Calculated properties

formula & symmetry & case & measured & method & remark & m_e* [m_e] \\
\hline
ZnO & R3m & -3% biaxial strain in the (10-10) plane, other dimensions held & unstrained ZnO (hexagonal (C6v), P63mc): electron mass 0.28 m_e (single crystal) & PBEsol+D3 & - & 0.16 \\
F & #69 & 2 GPa & - & DFT (LDA) & - & 0.88 \\
ordered Cd0.6Zn0.4S0.6Te0.4 & #119 & - & - & PBEsol+D3 & - & 0.10 \\
C3H9ClSi & #11 & 4 GPa & - & HSE06+D3 & - & 1.09 \\
Pb6SiO8 & #216 & - & - & DFT-HSE06 & - & 0.46 \\
Cs2NiIClBr2 & #6 & - & - & DFT-r2SCAN & doubtful & 1.43 \\
CuCd2AlTe4 & #121 & - & - & DFT-HSE06 & - & 0.12 \\
RbZnAs & #194 & - & - & DFT-PBEsol & doubtful: the gap is so narrow that the bands may be inverted & 0.04 \\
ordered W0.5Mo0.5Se0.25Te1.75 & #156 & [1-100] axis strained uniaxially by -1% & - & GLLB-SC & - & 0.74 \\
AlTaN2O & #99 & 10 GPa & - & WC & - & 0.52 \\
Cs2Rb2KCuSb2 & R-3m & +2% biaxial strain in the (10-10) plane & - & DFT-r2SCAN & - & 0.22 \\
ordered In0.5Sc0.5N & #26 & - & - & DFT (LDA) & - & 0.37 \\
LiCN & Pnma & +1.2% shear strain between [001] and [010] & - & DFT-HSE06 & - & 1.33 \\
Sr4SO3 & #215 & - & - & DFT-r2SCAN & - & 0.43 \\
InSbSSe2 & #156 & [11-20] axis strained uniaxially by +1% & - & OFR2 & - & 0.18 \\
Li2GeTe3 & #1 & - & - & WC & - & 0.50 \\